At the r2SCAN level, type-I clathrate Ba$_{4}$Si$_{23}$ shows a computed E$_{g}$ of 0.00 eV. In experiments on Ba4Si23 (Pm-3n), the band gap is 0 eV (clathrate, a metal, no gap).
At the r2SCAN level, molybdenum phosphide in No. 187 shows a lowest principal value of ρ$_{e}$-ph at 300 K from r2SCAN with any correction for spin-orbit interaction of 9.09 μΩ·cm.
At the r2SCAN level, the ordered Hf$_{0.5}$Zr$_{0.5}$(11$\bar{2}$4) surface in No. 187 shows a surface energy per unit area of 1.93 J/m².
At the Boltzmann equation in r2SCAN+rVV10 level, tetragonal ZrOS in P4/nmm shows an off-diagonal share of the lattice thermal conductivity at 300 K from r2SCAN Boltzmann transport of 1.24 %, a ratio of κ$_{L}$ in the most conductive direction to that in the least conductive at 300 K (Boltzmann transport, r²SCAN) of 1.77, a lowest directional κ$_{L}$ at 300 K (r2SCAN, phonon BTE) of 11.82 W/(m K), a ⟨Γ/ω⟩ (phonon BTE, r2SCAN, 300 K) of 0.85 % and a r²SCAN+rVV10 κ$_{l}$,avg at T = 300 K of 17.87 W/(m K).
At the DD-r2SCANH with spin-orbit coupling level, aluminum antimonide shows a computed E$_{g}$ of 1.68 eV. Experimentally, it has a band gap of 1.62 eV (300 K).
At the HSE06, on the structure from r2SCAN, of the electrons alone, at long wavelengths level, Zn$_{4}$Ta$_{2}$O$_{9}$ in No. 165 shows a birefringence Δn calculated with HSE06 of 0.072 and a refractive index n (HSE06) of 2.044.
At the DD-RSH-CAM with spin-orbit coupling level, MgHgSi$_{2}$As$_{4}$ in No. 82 shows a computed minimum direct energy gap less the fundamental gap with the dielectric-dependent range-separated hybrid DD-RSH-CAM of 0.00 eV.
At the G₀W₀@r2SCAN level, Ni2Se in Cmcm shows a G0W0 quasiparticle lifetime of electrons 2 eV above the Fermi level of 3.2 fs, an inelastic mean free path (IMFP) of 2 eV electrons from G₀W₀ of 1.62 nm, an inelastic mean free path (IMFP) of 5 eV electrons from G₀W₀ of 1.0 nm, a τ$_{h}$ at 2 eV (G₀W₀) of 2.0 fs and a hole λ$_{inel}$ (2 eV, G₀W₀) of 0.3 nm.